DFT results

ordered Cu$_{2}$Ge$_{0.5}$Si$_{0.5}$Sb$_{2}$ (space group #38) / GGA-PBEsol / ΔH$_{f}$ 0.28 eV atom⁻¹
Cd$_{2}$MgO$_{4}$Sn (space group #99), at p = 2.5 GPa / HSE03 / calculated energy band gap 0.95 eV